Simulation summary

According to r²SCAN, Li2PbSiSe4 (Cm, no. 8) has an average Bader charge of Li of 0.89 e, an average Bader charge of Pb of 1.03 e, an average Bader charge of Si of 2.26 e and an average Bader charge of Se of -1.27 e.
According to r²SCAN, ordered SrCuAs0.5P0.5 (P-6m2, no. 187) has an average Bader charge of Sr of 1.42 e, an average Bader charge of Cu of -0.10 e, an average Bader charge of As of -1.27 e and an average Bader charge of P of -1.38 e.
According to r2SCAN+rVV10, Sr5Al2Bi6 (Pbam, no. 55) has an average Bader charge of Sr of 1.38 e, an average Bader charge of Al of 1.15 e and an average Bader charge of Bi of -1.54 e.
At the r²SCAN level, Dy3InC (Pm-3m, no. 221) shows an average Bader charge of Dy of 1.47 e, an average Bader charge of In of -2.18 e and an average Bader charge of C of -2.23 e.
According to r2SCAN+rVV10, CsAuSnS3 (C2/m) has an average Bader charge of Cs of 0.84 e, an average Bader charge of Au of 0.01 e, an average Bader charge of Sn of 1.56 e and an average Bader charge of S of -0.81 e.
According to r²SCAN, Ba2AuGa7 (P4mm, no. 99) has an average Bader charge of Ba of 1.24 e, an average Bader charge of Au of -1.12 e and an average Bader charge of Ga of -0.19 e.
At the r²SCAN level, La2PtAu (P2_1/m, no. 11) shows an average Bader charge of La of 1.50 e, an average Bader charge of Pt of -1.65 e and an average Bader charge of Au of -1.35 e.
According to r²SCAN, Y3Mn2N6 (I4/mmm, no. 139) has an average Bader charge of Y of 2.06 e, an average Bader charge of Mn of 1.54 e and an average Bader charge of N of -1.54 e.
At the r²SCAN level, Ca2Pd2Si (C2/c, no. 15) shows an average Bader charge of Ca of 1.37 e, an average Bader charge of Pd of -1.23 e and an average Bader charge of Si of -0.27 e.
According to r²SCAN, SrRu2Ga2C (P4/mmm, no. 123) has an average Bader charge of Sr of 1.34 e, an average Bader charge of Ru of -0.13 e, an average Bader charge of Ga of -0.06 e and an average Bader charge of C of -0.96 e.
At the r²SCAN level, Ti4Ta2C3As3 (C2/c, no. 15) shows an average Bader charge of Ti of 1.59 e, an average Bader charge of Ta of 1.67 e, an average Bader charge of C of -2.01 e and an average Bader charge of As of -1.22 e.
According to r2SCAN+rVV10, Cu4HfTe4 (I-42m, no. 121) has an average Bader charge of Cu of 0.13 e, an average Bader charge of Hf of 1.67 e and an average Bader charge of Te of -0.55 e.
According to r2SCAN+rVV10, C11H21AlO6 (P-1) has an average Bader charge of Al of 2.47 e, an average Bader charge of H of 0.03 e, an average Bader charge of C of 0.40 e and an average Bader charge of O of -1.23 e.
According to r²SCAN, Ti5GaSn2 (I4/mcm, no. 140) has an average Bader charge of Ti of 0.97 e, an average Bader charge of Ga of -1.43 e and an average Bader charge of Sn of -1.72 e.
According to r²SCAN, Ca2Pt4Sn3 (Cmce, no. 64) has an average Bader charge of Ca of 1.42 e, an average Bader charge of Pt of -1.14 e and an average Bader charge of Sn of 0.58 e.
According to r2SCAN+rVV10, Fr2RbScBr6 (Fm-3m, no. 225) has an average Bader charge of Fr of 0.89 e, an average Bader charge of Rb of 0.82 e, an average Bader charge of Sc of 1.94 e and an average Bader charge of Br of -0.76 e.
At the r²SCAN level, Hf2CoRh (Fm-3m, no. 225) shows an average Bader charge of Hf of 1.51 e, an average Bader charge of Co of -1.02 e and an average Bader charge of Rh of -2.00 e.
According to r²SCAN, Hf2Co2Al (Immm, no. 71) has an average Bader charge of Hf of 1.39 e, an average Bader charge of Co of -2.04 e and an average Bader charge of Al of 1.31 e.
At the r2SCAN+rVV10 level, C2H4N4 (Cc, no. 9) shows an average Bader charge of C of 0.53 e, an average Bader charge of H of 0.20 e and an average Bader charge of N of -0.47 e.
According to r²SCAN, YMnS3 (Pnma, no. 62) has an average Bader charge of Y of 2.03 e, an average Bader charge of Mn of 1.32 e and an average Bader charge of S of -1.12 e.
According to r²SCAN, Ca3Mg2Ag4 (C2/m, no. 12) has an average Bader charge of Ca of 1.36 e, an average Bader charge of Mg of 1.20 e and an average Bader charge of Ag of -1.62 e.
According to r2SCAN+rVV10, Ta4S9Br8 (I4mm) has an average Bader charge of Ta of 2.08 e, an average Bader charge of S of -0.50 e and an average Bader charge of Br of -0.48 e.
According to r2SCAN+rVV10, TiSiTe (P4/nmm, no. 129) has an average Bader charge of Ti of 1.39 e, an average Bader charge of Si of -0.58 e and an average Bader charge of Te of -0.81 e.
At the r2SCAN+U level, lead manganese tungstate (Fm-3m, no. 225) shows an average Bader charge of Pb of 1.47 e, an average Bader charge of Mn of 1.58 e, an average Bader charge of W of 3.19 e and an average Bader charge of O of -1.28 e.
According to r²SCAN, VFeRuAl (F-43m, no. 216) has an average Bader charge of V of 1.13 e, an average Bader charge of Fe of -0.93 e, an average Bader charge of Ru of -2.18 e and an average Bader charge of Al of 1.98 e.
At the r2SCAN+rVV10 level, Y4SiTeSe2 (P2/m) shows an average Bader charge of Y of 1.71 e, an average Bader charge of Si of -2.21 e, an average Bader charge of Te of -1.48 e and an average Bader charge of Se of -1.57 e.
According to r²SCAN, Pa2H2SeS (P-3m1) has an average Bader charge of Pa of 1.92 e, an average Bader charge of H of -0.60 e, an average Bader charge of Se of -1.20 e and an average Bader charge of S of -1.43 e.
At the r²SCAN level, V5Ru6Pd (Immm, no. 71) shows an average Bader charge of V of 1.15 e, an average Bader charge of Ru of -0.87 e and an average Bader charge of Pd of -0.58 e.
At the r2SCAN+rVV10 level, LiCl2F8 (C2/c, no. 15) shows an average Bader charge of Li of 0.93 e, an average Bader charge of Cl of 1.43 e and an average Bader charge of F of -0.47 e.
At the r²SCAN level, Mg2Pt5ZnB2 (P4/mbm, no. 127) shows an average Bader charge of Mg of 1.67 e, an average Bader charge of Pt of -0.85 e, an average Bader charge of Zn of 0.53 e and an average Bader charge of B of 0.20 e.
At the r2SCAN+rVV10 level, Ga2SbSe4 (P4/nnc, no. 126) shows an average Bader charge of Ga of 1.07 e, an average Bader charge of Sb of 0.75 e and an average Bader charge of Se of -0.72 e.
At the r2SCAN+rVV10 level, C14H18ClCuN4S2 (P-1, no. 2) shows an average Bader charge of N of -1.32 e, an average Bader charge of H of 0.16 e, an average Bader charge of Cu of 0.61 e, an average Bader charge of C of 0.19 e, an average Bader charge of S of -0.06 e and an average Bader charge of Cl of -0.74 e.